DFT results

## zirconium tantalum tungsten carbide Zr₃TaWC₅ (#8)
vdW-DF-C09 results
mean density of states in a window of roughly ±0.4 eV centred on EF: 0.275 states/eV per atom

## Ba₅Ga₅Sn intermetallic (#187), point defect Pb(Sn), 1-in-4 replacement
PBEsol results
remark: doubtful
mean density of states in a window of roughly ±0.4 eV centred on EF: 0.417 states/eV per atom

## CaPd2Sb (Pnma), Sr substituting for Ca, 1 in 8
PBEsol results
mean density of states in a window of roughly ±0.4 eV centred on EF: 0.325 states/eV per atom

## MgHfZnCd (Pmmm)
r2SCAN results
mean density of states in a window of roughly ±0.4 eV centred on EF: 0.380 states/eV per atom
ΔE_mix vs. P4/mmm MgHfZn₂ and P4/mmm MgHfCd₂: 28.48 meV per atom

## Pd6CuGa (P4/mmm), neutral Pd vacancy (site 1 of 2), 32-atom cell
HSE06 results
mean density of states in a window of roughly ±0.4 eV centred on EF: 0.628 states/eV per atom

## AlB2-type HfB2 (P6/mmm)
LDA results
mean density of states in a window of roughly ±0.4 eV centred on EF: 0.100 states/eV per atom

## ordered Ta₀.₅Nb₀.₅ (#227), point defect Ti(Nb), 1-in-16 replacement
SOGGA results
mean density of states in a window of roughly ±0.4 eV centred on EF: 1.377 states/eV per atom

## titanium vanadium nickel silicide TiV₂NiSi₂ (#166), point defect Va(Ni)×, periodic cell with 24 atoms
LDA results
mean density of states in a window of roughly ±0.4 eV centred on EF: 1.062 states/eV per atom